DFT (r2SCAN) run on Pt on Ta's site in amorphous Ta75Si25, mean over sites (remark: not checked against measurements; a learned potential made the glass) finished: substitutional defect formation energy (bulk Pt and bulk Ta reservoirs) = -1.06 eV